First-principles data

[r2SCAN+U+rVV10] monoclinic FePdSbO5 (P2/m): calculated least direct gap = 0.62 eV
[r2SCAN+DMFT at 600 K with a fixed double counting, paramagnetic] cubic Ti2TcIr (Fm-3m), double counting: fixed, bands: r2scan, kelvin: 600: paramagnet's gap by DMFT = 0.0 eV, mass enhancement by DMFT = 1.08, electronic heat capacity coefficient γ by DMFT, per formula unit = 2.0 mJ/(mol K²), paramagnet's largest lasting local moment along one axis by DMFT = 0.00 μB, largest instantaneous local moment along one axis by DMFT = 1.58 μB
[r2SCAN] monoclinic Fe9Ge (C2): volume = 12.2 Å³ per atom
[HSE06] Ag4CdFe2SnO8 (C2/m): calculated band gap = 2.07 eV
[r2SCAN] CoRu3Ga4 (P4/mmm): energy of formation = -0.29 eV per atom
[r2SCAN+rVV10] monoclinic ScSb3Te6 (P2_1/m): volume = 32.4 Å³ per atom
[r2SCAN+rVV10] orthorhombic Au2UTe6 (Cmcm): energy of formation = -0.25 eV per atom
[r2SCAN+rVV10] monoclinic TiWS4 (Cm): density = 5.40 g/cm³, energy above competing phases = 54 meV/atom, cohesive energy = 5.43 eV/atom, states at Fermi level = 0.10 per eV per atom
[r2SCAN] triclinic Mn3ScO6 (P1): largest atomic moment = 3.31 μB, magnetisation = 0.00 T, lead of parallel spins over the best other order = -10 meV per magnetic atom
[r2SCAN+rVV10] monoclinic TaOI2Br (C2/m), (40-3)-oriented surface: surface energy = 0.15 J/m²
[r2SCAN+U] trigonal NiCr2ZrO6 (P-3m1): energy of formation = -2.25 eV per atom
[r2SCANh] monoclinic BeB2C2 (Pm): calculated band gap = 2.40 eV
[r2SCAN+U] CoFe3V2O10 (P1): energy of formation = -1.91 eV per atom
[r2SCAN+U] monoclinic Co3AuO6 (C2/m): density = 7.32 g/cm³, energy above competing phases = 125 meV/atom
[r2SCAN+rVV10] rhombohedral CaPbTe2 (R-3m), no spin: shear modulus = 25.5 GPa, Young's modulus = 63.8 GPa
[r2SCAN] triclinic B28C3 (P1): density = 2.52 g/cm³, energy above competing phases = 32 meV/atom, cohesive energy = 6.37 eV/atom
[r2SCAN] CuSc3O5 (P21/m): density = 4.12 g/cm³, energy above competing phases = 121 meV/atom, cohesive energy = 6.53 eV/atom
[r2SCAN+rVV10] trigonal Cu6InP3 (P3m1): net moment = 0.00 μB per atom
[r2SCAN+U] Li2Zn6MnFeO8(CO3)2 (P1): bulk modulus = 106 GPa
[r2SCAN] NaZnBi6 (Amm2): density = 8.25 g/cm³, energy above competing phases = 106 meV/atom, cohesive energy = 2.03 eV/atom, states at Fermi level = 0.36 per eV per atom
[r2SCAN] monoclinic Zr2AgSi (P2/m): net moment = 0.00 μB per atom
[diffusion Monte Carlo on cohesion (with LDA's fixed nodes, against r2SCAN)] fluorite-type SrCl2 (Fm-3m): correction by diffusion Monte Carlo to the cohesive energy = 0.04 eV per atom
[r2SCAN+U] Cu5Al3F24 (C2/m): energy of formation = -2.41 eV per atom
[r2SCAN] FeRuO4 (I41md): volume = 10.3 Å³ per atom